DFT results

DFT-PBEsol gives Sc3InAl2N6 (space group Cm) a bulk modulus B_0 of 216 GPa.
MACE-MPA-0 (machine-learned potential) predicts that PbGe3O8 (space group Cmmm) has a bulk modulus B_0 of 172 GPa.